First-principles data

According to PBEsol, the (1 1 0) surface plane of Fe8Si in I4/mmm (t_film = 10.3 Å) has an electronic DOS in a window of about ±0.2 eV centered on the Fermi energy of 1.096 states/eV per atom, a spin polarization near EF of -21.00 % and a largest local magnetic moment (spin contribution) of 2.565 Bohr magnetons.
According to r2SCAN+SOC, Ti2TaRu6Al3 in P-3m1 (remark: doubtful: it includes the strain energy of another functional's geometry) has a ΔHf of -0.8 eV per atom.
According to vdW-DF2, Co2PdNi in P-6m2 has a magnetization M of 1.1 μB/atom.
According to PBEsol, Ge6TeSe5 in Cm has a unit-cell parameter a of 7.028 Å, a b-axis lattice constant of 11.88 Å, a unit-cell parameter c of 6.856 Å, a crystal density of 5.882 g/cc, a mean nearest-neighbour distance of 2.672 Å and an angle between the a and c axes of the conventional cell of 109.0 °.
At the PET-MAD-S 1.6 (machine-learned potential) level, neutral C_i in Ba2Al7Ge in P-4m2 (vs. pure elements, 40 atoms/cell) shows a defect formation enthalpy ΔHf of 0.9 eV.
According to WC, the (0001) surface of Ni3Sn-type La3Al in P63/mmc (8.1 Å film) has an electronic DOS in a window of about ±0.2 eV centered on the Fermi energy of 1.239 states/eV per atom.
At the PBEsol level, the (1 1 0) surface plane of CoNi5 in P4/mmm (t_film = 5.2 Å) shows a largest local magnetic moment (spin contribution) of 1.951 Bohr magnetons.
According to OFR2, Mn substituting for Co in CoPdP in P4/nmm (1 in 8) has an electronic DOS in a window of about ±0.4 eV centered on the Fermi energy of 0.399 states/eV per atom.
At the HSE06 level, the (1 0 0) surface plane of InCrO3 in Pnma (t_film = 8.0 Å) (remark: not the ground state) shows a magnetization M of 0.6 μB/atom.
According to r2SCAN, CeRuSi3 in I4mm has a ΔHf of -0.7 eV per atom.
At the HSE12s level, the (1 0 0) surface plane of digallium tetraiodide in C2 (t_film = 12.4 Å) shows a computed E_gap of 3.4 eV.
According to HSE06, the (1 0 0) surface plane of Li2CdSiS4 in I-4 (t_film = 14.0 Å) has a surface energy σ of 0.5 J/m^2.
At the MS1 level, Hg_Ag in AgS2 in Fmmm (site fraction 1/10) (remark: doubtful: it includes the strain energy of another functional's geometry) shows a ΔE_sub of 0.6 eV.
According to HSE06, Ag_Zn in Pt2PdZn4 in I4/mmm (site fraction 1/16) has a ΔE_sub of 0.9 eV.
According to PBEsol, the (010) surface of AgBi2S3Cl in P21/m (6.0 Å film) has a conduction band minimum below the vacuum level of 4.4 eV.
According to PBEsol, a neutral In vacancy (site 4 of 6) in In3N2As in Cm (36-atom cell) has an electronic DOS in a window of about ±0.4 eV centered on the Fermi energy of 0.241 states/eV per atom.
According to r2SCAN, Y7Ni2Te2 in Imm2 has an average volume per atom of 27 Å³ per atom.
At the PBEsol level, Sc2AlSe in R-3m shows an electronic DOS in a window of about ±0.4 eV centered on the Fermi energy of 0.436 states/eV per atom.
At the optB86b-vdW level, a (110)-oriented film of Ru2Rh2NiAl5 (thickness ~8 Å, Pt replacing the outermost Ru atoms) shows an E_vac − EF of 5.0 eV.
At the vdW-DF-cx level, S_Se in a sheet of tantalum(IV) selenide (site fraction 1/24) shows an E_vac − EF of 5.7 eV.
According to vdW-DF2, Zr_Ca in CaRh2Ge2 in I4/mmm (site fraction 1/5) has an electronic DOS in a window of about ±0.4 eV centered on the Fermi energy of 0.522 states/eV per atom.
At the r2SCAN+D3(BJ) level, Zn substituting for As in KNa2AsI6 in R3 (1 in 4) shows a computed largest spacing between adjacent energy levels near the Fermi level of 2.739 eV and a computed energy gap between occupied and unoccupied states of 0.000 eV.
At the r2SCAN level, ordered Ta0.5Nb0.5Au2 in Cmmm shows a mean Ta–neighbor distance (14 nearest neighbors) of 2.977 Å.
At the r2SCAN level, neutral In_As in In2Ga2AsSb3 in Amm2 (vs. pure elements, 32 atoms/cell) shows a defect formation enthalpy ΔHf of 1.4 eV.
According to HSE06, the (1 1 0) surface plane of TaNbCrFe in P4mm (t_film = 4.3 Å) has an E_vac − EF of 4.5 eV.
According to HSE06, a (100)-oriented film of FeCo4Ge (~15 Å thick, indexed on the ordered crystal's axes, outermost Co replaced by Pt) has a computed E_gap of 0.0 eV.
At the PBEsol level, Re_Nb in cubic perovskite BaNbO3 (site fraction 1/8) (remark: doubtful) shows an electronic DOS in a window of about ±0.4 eV centered on the Fermi energy of 0.253 states/eV per atom.
At the BEEF-vdW level, Ru_Al in Ti2AlC MAX phase (site fraction 1/8) shows an electronic DOS in a window of about ±0.4 eV centered on the Fermi energy of 0.558 states/eV per atom.
According to MACE-MPA-0 (machine-learned potential), Ti4RuPd in P4/mmm has an elastic constant C44 of 70.90 GPa, a Hill-averaged Poisson ratio of 0.330, a polycrystalline longitudinal elastic wave velocity vl of 5.999 km/s, a transverse elastic wave velocity in the polycrystal of 3.024 km/s and a θD from elastic constants of 403.6 K.
According to BEEF-vdW, a two-dimensional structure of NbV3Te8 in R-3m (1L nanosheet) (remark: doubtful: it includes the strain energy of another functional's geometry) has a ΔHf of -0.2 eV per atom.
According to HSE06, the (11-20) surface plane of MoZnInF6 in P312 (t_film = 11.0 Å) has a computed E_gap of 3.0 eV.
At the EV93 level, AgCdInS3 in Cm shows an average electron effective mass of 0.17 m0.